Computed values

r2SCAN predicts that LaSiNbO6 (No. 163) has an elastic constant C33 of 200.9 GPa, an elastic constant C44 of 58.80 GPa, a Poisson's ratio (Hill average) of 0.329, a longitudinal speed of sound in a polycrystal of 6.928 km/s, a transverse speed of sound in a polycrystal of 3.501 km/s and an elastic Debye temperature of 502.1 K.

HSE06 gives Ag4Tl4S6TeSe (P1) (+1.2% uniaxial strain along [001]) a theoretical band gap of 0.3 eV.

PBEsol+DMFT predicts that TiZr2C2 (Immm) has a largest lasting moment of a d shell in the paramagnet of 0.125 μB, a largest instantaneous moment of a d shell of 1.536 μB and a mass enhancement of the quasiparticles of 1.075.

MACE-MPA-0 (machine-learned potential) predicts that ordered CaMgSi0.5Ge0.5 (No. 26) has a bulk modulus of 51 GPa.